DFT results

With r²SCAN+rVV10//rev-vdW-DF2, we obtain for the reaction cyclo[C(CH(CH)(CH2))CCHC(CH3)(O)CCH]* → CH3C(O)CCHC(CCH)CH(CH)CH2* on Ru(10-15) (remark: not checked against measurements) a reaction energy with each species adsorbed separately of -0.38 eV.

With rev-vdW-DF2, we obtain for the elementary step MoHCl4* + * → MoCl4* + H* on Mo(110) (remark: this method puts whole depositions too far uphill) a reaction energy with each species adsorbed separately of -1.11 eV.